At the GGA-PBE level, Nb3Co2Ga (Fd-3m) shows an enthalpy of formation of -0.18 eV atom⁻¹.

At the vdW-DF2 level, β-Sn3N4 (initial structure: P63) (remark: doubtful: it includes the strain energy of another functional's geometry) shows an enthalpy of formation of 0.45 eV atom⁻¹.